C dopant in Al₂₆Ga₁₈B₄N₄₈ | HSE (32% exact exchange) with Kumagai-Oba charge correction | depth of the (+/−) level 1.18 eV | effective U 0.977 eV
Al₃₀Ga₁₄In₄N₄₈:Sn at a strain of −1% | HSE (32% exact exchange) with Kumagai-Oba charge correction | depth of the (+/−) level 0.271 eV | effective U -0.180 eV
Al₃₀Ga₁₈N₄₈:Sn at a strain of +1% | HSE (32% exact exchange) with Kumagai-Oba charge correction | depth of the (+/−) level 0.406 eV | effective U -0.364 eV
Al₂₈Ga₂₀N₄₈:Sn at a strain of +2% | VASP (PBEsol, Makov-Payne) | depth of the (+/−) level -0.302 eV | effective U 0.695 eV | photoionization energy 0.853 eV
C in Al32Ga16N48 at −2% strain | VASP (PBEsol, Makov-Payne) | depth of the (+/−) level 0.291 eV | photoionization energy 1.83 eV
Sn dopant in Al₁₁Ga₃₆In₁N₄₈ | VASP (PBEsol, Makov-Payne) | depth of the (+/−) level -0.745 eV | effective U 1.56 eV
Se in Al42Ga6N48 at −1% strain | HSE (32% exact exchange) with Kumagai-Oba charge correction | depth of the (+/−) level 0.424 eV | effective U 0.251 eV | photoionization energy 1.51 eV
Se in Al32Ga11In5N48 | VASP (PBEsol, Makov-Payne) | depth of the (+/−) level -0.449 eV | photoionization energy 0.296 eV
Sn dopant in Al₃₆Ga₁₂N₄₈ | HSE (32% exact exchange) with Kumagai-Oba charge correction | depth of the (+/−) level 0.668 eV | effective U -0.159 eV | photoionization energy 2.12 eV
O dopant in Al₄₁Ga₅In₂N₄₈ | VASP (PBEsol, Makov-Payne) | depth of the (+/−) level -0.480 eV | photoionization energy 0.888 eV
Ge in Al38Ga10N48 | HSE (32% exact exchange) with Kumagai-Oba charge correction | depth of the (+/−) level 0.568 eV | effective U -0.717 eV | photoionization energy 2.44 eV